Simulation summary

Calculations on the gas-phase reaction PH2Cl → PH + HCl with r2SCAN-D4//PBE0-D3(BJ) (remark: not checked against measurements) yield a reaction enthalpy at 298 K of 213.3 kJ/mol.
Calculations on a 6-atom Cu cluster on monolayer MoSe2 (lowest form found, unreacted with the surface) with DFT-PBEsol (remark: the same calculation in r2SCAN+rVV10 missed its lab check) yield a binding energy per atom against isolated adatoms (positive if bound) of 1.01 eV, an energy to detach one atom as an isolated adatom of 1.96 eV, an energy per atom relative to the bulk metal of 1.44 eV, a binding energy per atom against free atoms (positive if bound) of 2.64 eV, an energy to split into adsorbed clusters of 4 and 2 atoms of 2.55 eV and an energy to split into adsorbed clusters of 3 and 3 atoms of 2.68 eV.
Calculations on N on O's site in amorphous InGaZnO4 of low density (4.75 g/cm³) (mean over sites) with hybrid DFT (HSE06) (remark: a learned potential made the glass; not checked against measurements, and a related check on crystals missed; the sites that gave a value needn't be typical) yield a reaction energy of filling the O vacancy (negative if favourable) (from ½N2, charge +2 when empty and -1 when filled, Fermi level at the conduction band minimum) of -0.41 eV.
With RPBE ΔSCF on r2SCAN+rVV10 geometries, we obtain for a C atom (bonded to 3 H and C) of intact adsorbed acetic acid on bare cubic TaN(100), distorted (coverage 0.65 per nm²) (remark: not checked against measurements; the thin slab distorts; the surface is metastable, as it has a lower form; the slab is probably too thin, so it may be 0.4 eV off; at best metastable, as a reacted form is lower) a core-level C 1s binding-energy shift (relative to C bonded to 3 H and C in gaseous AcOH, after adding the adsorbate-free surface's work function) of -2.45 eV.
Calculations on the reaction Mo(cht)(CO)3 → Mo(cht)(CO)2* + CO* (Mo(cht)(CO)3 = tricarbonyl(cycloheptatriene)molybdenum) at a full inhibitor layer of butanethiol (bound by BuSH → C4H9S* + ½ H2; 5.9 per nm²), less one molecule per cell, on clean Mo(110) surface (lateral cell area 1.54 nm², under 10 Pa of gas) with transition-state theory on r2SCAN+rVV10 (remark: not checked against measurements; a higher saddle may lie on the way; a spectator ligand has slipped on or left its metal; from a constrained structure, not a true saddle; other bonds change too; the inhibitors move aside, over an unknown barrier; the top may be a constrained point on the way into the layer; with estimated vibrations) yield a log10 of the net rate per site in s⁻¹, ignoring competing reactions (150 °C) of -21.4, a log10 of the net rate per site in s⁻¹, ignoring competing reactions (250 °C) of -18.1 and a log10 of the net rate per site in s⁻¹, ignoring competing reactions (350 °C) of -15.8.
Calculations on monolayer NbOCl2 in the NbOI2 structure (in a form with no polar shift, on its own relaxed lattice) with DFT-PBEsol (remark: not checked against measurements) yield an energy relative to the polar form of 16.91 meV per 8-atom cell.
Calculations on dissociative electron attachment to gas-phase TiCl4(CO) yielding TiCl3(CO)⁻ + Cl with ωB97M-V//ωB97X-D3(BJ) (remark: not checked against measurements) yield a thermochemical threshold energy at 0 K of 0.42 eV.
With ωB97M-V//ωB97X-D3(BJ), we obtain for gaseous GaCl2I (name: dichloroiodogallium) (remark: not checked against measurements) an adiabatic ionization energy of 9.79 eV and an adiabatic electron affinity of 2.01 eV.
With r2SCAN+rVV10, we obtain for Mg on B's site in free-standing monolayer h-BN (remark: depends on the cell's size; a lower bound, as the guest's own compounds aren't counted; not checked against measurements) a formation energy when neutral (B-rich, with Mg from hcp Mg) of 5.71 eV and a formation energy when neutral (N-rich, with Mg from hcp Mg) of 3.02 eV.
With PBE0-D3(BJ) on r2SCAN+rVV10 geometries, we obtain for the reaction Si-O + H2O → Si-OH + H-O of one molecule with one Si-O bond in amorphous Hf2Si2O5N2 network (at a typical Si–O–Si linkage of 171°, breaking bond 1.59 Å, target Si bonded to 3 O and 1 N, leaving O to 2 Si) (remark: barely checked against measurements; a learned potential made the glass; other bonds change too; probably about 0.2 eV too low, to judge by coupled cluster on molecules; the search is unsure in glasses with a metal; the highest of 2 saddles; the attacked bond doesn't fully break; a higher saddle may lie on the way) a transition-state energy (relative to the free gas and the empty glass) of 1.13 eV.
Calculations on the reaction H2S → SH* + H* (dissociative adsorption) on (0001) face of ruthenium with 0.25 monolayer of atomic oxygen in a (2×2) superstructure on threefold hcp sites (1.01 nm² surface cell) with r2SCAN+rVV10 yield a zero-point correction to the activation barrier (from the adsorbed state) of -0.11 eV, a zero-point correction to the transition-state energy (relative to the separated reactants) of -0.02 eV, a zero-point correction to the adsorption energy before reaction of 0.10 eV and a zero-point correction to the reaction energy (from the separated reactants to the product) of 0.10 eV.
Calculations on interstitial Na in rhombohedral LaAlO3 (R-3c) (with the pure elements as reservoirs) with r2SCAN with HSE06 band edges (remark: a lower state may be missing; not checked against measurements) yield a formation energy with Fermi level in mid gap of 4.40 eV and a most stable charge with Fermi level in mid gap of 1 e.
Calculations on an O atom (in C3H8AlO2; bonded to C and Al; accepting an H bond from O) of the adsorbed product of the step O-AlMe(OiPr)* + H2O → O-Al(OH)(OiPr)* + CH4 (earlier: AlMe2(OiPr) monomer binds at O-H and loses Me as CH4) on α-cristobalite SiO2(101) with 4.9 single silanols per nm² (coverage 0.61 per nm²) with r2SCAN+rVV10 (remark: the product may have lower forms) yield a bond length O-C of 1.44 Å, a bond length O-Al of 1.73 Å, a hydrogen-bond length from H to its acceptor (accepted from O) of 1.58 Å and a height above the adsorbate-free surface's top heavy atom of 1.2 Å.
With r2SCAN+rVV10, we obtain for AlEt3 adsorbed on β-Si3N4(0001) with 6.0 OH and 6.0 NH per nm² (undissociated, 0.67 molecules/nm²) (remark: the surface is metastable, as it has a lower form) a net Bader charge on the adsorbate of 0.05 e and a vacuum level shift on adsorption of 0.11 eV.
Calculations on adsorbed TaCl5 on a bare β-Ga2O3 (010) surface (coverage 0.73 per nm², reacted: split into TaCl4 (on Ga and O) and Cl (on Ga), 1 Ta-Cl bond opened) with ωB97M-V//r2SCAN+rVV10 (remark: not checked against measurements; the surface is metastable, as it has a lower form; other products may be lower) yield a reactive adsorption energy from the gas (negative if exothermic) of -5.32 eV.
With DFT (r2SCAN), we obtain for V_Ta at the Si-terminated (211) surface of CuAl2-type Ta2Si (surface reconstructed within the as-cleaved cell, lowest-energy structure found) (remark: not checked against measurements; a lower path may exist; a lower form of the defect may exist; may include the magnetism of the slab's underside; uses lower magnetic states in which it wasn't relaxed; this form of the face wouldn't be stable in equilibrium) a Vineyard attempt frequency (along [-111]) of 24 THz and a magnitude of the saddle's imaginary frequency (along [-111]) of 2.1 THz.
Calculations on an In atom (bonded to 5 O; 3.38 Å from the defect) at interstitial H (charge -1; as H on metal; nearest metals In at 2.0 Å, In at 2.0 Å, In at 2.6 Å, In at 2.8 Å and In at 3.4 Å) in amorphous form of In2O3 with HSE06 on r2SCAN geometries (remark: such values missed their lab check, which had only other elements; a learned potential made the glass; usually not the lowest form at this charge) yield a quadrupole coupling C_Q of ¹¹⁵In of 325 MHz.
Calculations on gaseous RhCp(py) (name: (cyclopentadienyl)(pyridine)rhodium) with r2SCAN-D4//ωB97X-D3(BJ) (remark: not checked against measurements; lacks the spin-orbit correction) yield an anion vertical detachment energy (the anion is rearranged) of 1.75 eV.
With DFT (r2SCAN), we obtain for an In atom (neighbours O at 2.07, 2.08, 2.18, 2.19 and 2.23 Å; nearest metal Zn at 2.98 Å; 4.87 Å from the defect) at an O vacancy (charge +1; the missing O was bonded to 4 Zn; nearest metals Zn at 2.0 Å, Zn at 2.1 Å, Zn at 2.2 Å, Zn at 3.2 Å and Zn at 3.3 Å) in amorphous In-Ga-Zn oxide (In:Ga:Zn = 1:1:4) (remark: a learned potential made the glass; this form is never the stable one in HSE06) a net s spin on the atom (in its PAW sphere) of 0.002 electrons, a net p spin on the atom (in its PAW sphere) of 0.001 electrons and a net d spin on the atom (in its PAW sphere) of 0.000 electrons.
With ωB97X-D3(BJ), we obtain for gaseous SrS⁻ (doublet, anion of: strontium monosulfide) a zero-point energy of 0.024 eV and a harmonic wavenumber of 381 cm-1.
Calculations on the gas-phase electron-impact dissociative ionization e + ZrCl3I → ZrCl3⁺ + I + 2e with ωB97M-V//ωB97X-D3(BJ) (remark: not checked against measurements) yield a thermochemical threshold energy at 0 K of 11.13 eV.
Calculations on S on Si's site in 4H-SiC (P63mc) (in its lowest form at each charge) with DFT (r2SCAN) (remark: the same atoms are lower as another defect; not checked against measurements) yield a relaxation volume (charge +1, Fermi level at the valence band top) of 2.0 Å³, a relaxation volume (charge +1, Fermi level at the conduction band bottom) of 2.3 Å³, a slope of the formation energy with tensile biaxial strain in the (001) plane (charge +1, Fermi level at the valence band top) of -134 meV/%, a slope of the formation energy with tensile strain under uniaxial stress along [100] (charge +1, Fermi level at the valence band top, minimum over orientations) of -87 meV/% and a slope of the formation energy with tensile strain under uniaxial stress along [100] (charge +1, Fermi level at the valence band top, maximum over orientations) of 13 meV/%.
Calculations on about 20 Å of melt-quenched TaN sandwiched between fcc Cu(111) contacts (E_min of 3 small samples, layers bottom to top, close-packed rows parallel, leads mutually aligned) with r2SCAN + Landauer transport (remark: this method missed its lab check on sharp joins of pure metals; a learned potential made the glass) yield a specific resistance of 6.98 fΩ m², a mean electron reflection probability of 88.6 % and a Landauer conductance per area of 0.1269 ×10¹⁵ S/m².
Calculations on a Mo atom (in C5MoO5; bonded to 5 C, and to Si and 2 Ni of the surface) of reacted Mo(CO)6 (split into C5MoO5 (on Ni and Si) and CO (on Ni)) on clean (010) face of orthorhombic NiSi (Pnma, shortest axis b) (surface coverage 0.89 nm⁻²) with PBEsol ΔSCF on r2SCAN+rVV10 geometries (remark: its lab check passed, but had no case like this; the thin slab distorts; the surface is metastable, as it has a lower form; its calibration, in a metal, may not carry over; other products may be lower; less sure for a transition metal in a compound) yield a core-level Mo 3d5/2 binding energy (from the Fermi level, calibrated to one measured line) of 228.06 eV.
Calculations on ZrCl4 adsorbed on F-terminated Si(100)-(2×1) with one F per dimer atom (undissociated, 0.85 molecules/nm²) with r2SCAN+rVV10 (remark: not checked against measurements; at best metastable, as a reacted form is lower in r2SCAN+rVV10) yield an adsorption energy (negative if bound) of -0.68 eV.
Calculations on cyclo[C(CH2CH3)CH2CH2CH2CH](ads) → cyclo[C(CH2CH3)CH2CH2CHCH](ads) + H(ads) over Si-terminated CoSi2 (111) with r2SCAN+rVV10//rev-vdW-DF2 (remark: the same calculation in rev-vdW-DF2 missed its lab check) yield an activation barrier from the adsorbed reactant of 0.78 eV and an energy of the transition state relative to the gas-phase reactant of 0.03 eV.
With PBE0-D3(BJ)//ωB97X-D3(BJ), we obtain for vapor-phase Ga(CF3) splitting into one gallium atom and CF3 (remark: not checked against measurements) a bond dissociation energy at 0 K of 2.63 eV.
Calculations on Fe on Hf's site in monoclinic HfO2 (P21/c) (charge -1, spin 5/2, about C1 symmetry, nucleus: Hf with 7 O at 2.02 to 2.26 Å, 3.81 Å from the atom with the most spin) with DD-PBE0 on HSE06 geometries (remark: hardly checked against measurements for such a metal; the isotropic part lacks core polarization) yield an isotropic ¹⁷⁷Hf hyperfine coupling a of 4.68 MHz and an axial ¹⁷⁷Hf hyperfine coupling b (A∥ = a + 2b) of 0.34 MHz.
With hybrid DFT (HSE06), we obtain for near-interface trivalent silicon (two Si back bonds, one O back bond), HfO2/SiO2 bilayer on Si(001) (0.6 Å into the Si from interface 1, the upper (001) face of Si against SiO2, total charge 0, reaction: Si• + NH3 → Si-NH2 + H) (remark: one path at one site in one model; the bonds that change differ from those named; the released atom ends up bonded, not free; may include a change elsewhere in the stack; not checked against measurements) an energy of the transition state relative to the neutral dangling bond alone and NH3 in the gas of 0.69 eV.
Calculations on rutile TiO2 with 1 Ti replaced by Be and 2 interstitial hydrogen in a supercell of 16 formula units (energetically most favorable arrangement found, stress-free (P1), referred to the ideal rutile cell with a ≤ b) with DFT-PBEsol (remark: the same calculation in PBEsol on the r2SCAN+rVV10 structure missed its lab check; the rutile cell is partly reconstructed; the rutile cell can't hold a distortion that may lower it) yield an optical permittivity along a of 6.60, an optical permittivity along b of 6.67 and an optical permittivity along c of 7.80.
With DFT-PBEsol, we obtain for wurtzite Al0.67Sc0.33N with Ga on 8.33% of the cation sites (stress-free, one quasi-random Al28Sc16Ga4N48 cell) (remark: the same calculation in r2SCAN+rVV10 missed its lab check) an optical permittivity perpendicular to c of 5.50 and an optical permittivity along c of 5.81.
With RPBE, we obtain for interstitial N at the coincidence interface of Pnma NiSi(010) with Ta-terminated WC-type TaN(0001) (one solute per 1.42 nm² of interface, lattice-matched at 5:19 surface cells with a 7.4° twist, mismatch strain of 3.5% and -3% taken up by TaN) (remark: not checked against measurements; an idealized interface, with no sites tried inside the TaN) a segregation energy from an interstitial site in bulk NiSi (negative if bound) (most stable site) of -2.59 eV.